At the PBE+D3(BJ) level, orthorhombic W2Se3Te (space group Imm2, orthorhombic) (-3.6% biaxial strain in the (010) plane, other dimensions held) (remark: doubtful) shows a m_e* of 0.36 m₀.

According to LAK, tetragonal perovskite barium titanate (-3% biaxial strain in the (100) plane) has a directionally averaged hole effective mass (harmonic mean) of 1.181 m₀, an elastic strain energy of 19.88 meV atom⁻¹ and a mean in-plane stress σ_∥ (positive = tensile) of -8.065 GPa.

According to PBE+D4, c-boron nitride (-1.5% uniaxial strain along [111]) has an elastic strain energy of 4.316 meV atom⁻¹ and an axial stress under uniaxial loading (tensile positive) of -15.45 GPa.

At the PBE0 level, rhombohedral NbTaLi2O6 (space group R3, rhombohedral) (at 6 GPa) shows a theoretical band gap of 5.84 eV.